Formula & Symmetry & Theory & Result \\
\hline
NbTi$_{2}$Ge & P2$_{1}$/m & PET-MAD-S 1.6 (machine-learned potential) & G$_{Hill}$ 47.83 GPa; Hill Young's modulus E$_{H}$ 128.4 GPa; highest Γ-point phonon frequency of the simulation cell 288.2 cm⁻¹; ΔH$_{mix}$ relative to Ti$_{3}$Ge (Cmcm) and Nb$_{3}$Ge (Cmcm) 6.832 meV/atom; Poisson's ratio (Voigt–Reuss–Hill average) 0.342; polycrystalline longitudinal sound velocity 5.473 km/s \\
AlFe$_{3}$Nb$_{2}$ & P6$_{3}$/mmc & PET-OMat-S (machine-learned potential) & G$_{Hill}$ 88.68 GPa; Hill Young's modulus E$_{H}$ 228.8 GPa; elastic constant C$_{11}$ 338.8 GPa; elastic constant C$_{12}$ 124.7 GPa; elastic constant C$_{13}$ 101.5 GPa; elastic constant C$_{33}$ 303.6 GPa \\
Zn$_{4}$RhCo$_{7}$B$_{4}$ & P1 & PET-OMat-S (machine-learned potential) & G$_{Hill}$ 82.39 GPa; Hill Young's modulus E$_{H}$ 214.8 GPa; highest Γ-point phonon frequency of the simulation cell 660.8 cm⁻¹; ΔH$_{mix}$ relative to Rh$_{2}$ZnB (Cmcm) and Co$_{2}$ZnB (Cmcm) 12.83 meV/atom; Poisson's ratio (Voigt–Reuss–Hill average) 0.304; polycrystalline longitudinal sound velocity 5.976 km/s \\
AuAg$_{2}$RbSe$_{2}$ & C2/m & HSE06 & G$_{Hill}$ 5.58 GPa; Hill Young's modulus E$_{H}$ 14.16 GPa; ΔH$_{mix}$ relative to RbAg$_{3}$Se$_{2}$ (P-3m1) and RbAu$_{3}$Se$_{2}$ (P-3m1) -13.78 meV/atom; Poisson's ratio (Voigt–Reuss–Hill average) 0.268; polycrystalline longitudinal sound velocity 1.789 km/s; polycrystalline transverse sound velocity 1.008 km/s \\
ordered In$_{0.875}$Al$_{0.125}$P & Fmm2 & PET-OMat-S+D3(BJ) (machine-learned potential) & G$_{Hill}$ 32.43 GPa; Hill Young's modulus E$_{H}$ 83.87 GPa; Poisson's ratio (Voigt–Reuss–Hill average) 0.293; empirical Vickers hardness estimate 4.897 GPa \\
In$_{3}$HgZn$_{2}$Ba$_{6}$ & Immm & MACE-MPA-0 (machine-learned potential) & G$_{Hill}$ 16.81 GPa; Hill Young's modulus E$_{H}$ 41.45 GPa; highest Γ-point phonon frequency of the simulation cell 86.19 cm⁻¹; ΔH$_{mix}$ relative to Ba$_{2}$ZnIn (Fm-3m) and Ba$_{2}$HgIn (Fm-3m) 0.907 meV/atom; Poisson's ratio (Voigt–Reuss–Hill average) 0.233; polycrystalline longitudinal sound velocity 2.945 km/s \\
GaIn$_{2}$Sb$_{3}$ & Imm2 & PBEsol & G$_{Hill}$ 23.19 GPa; Hill Young's modulus E$_{H}$ 59.43 GPa; Poisson's ratio (Voigt–Reuss–Hill average) 0.281; empirical Vickers hardness estimate 3.501 GPa; polycrystalline longitudinal sound velocity 3.672 km/s; polycrystalline transverse sound velocity 2.025 km/s \\
InTi$_{2}$S & R-3m & MACE-MPA-0 (machine-learned potential) & G$_{Hill}$ 42.28 GPa; Hill Young's modulus E$_{H}$ 110.9 GPa; elastic constant C$_{11}$ 153.7 GPa; elastic constant C$_{12}$ 65.52 GPa; elastic constant C$_{13}$ 69.13 GPa; elastic constant C$_{33}$ 167.1 GPa \\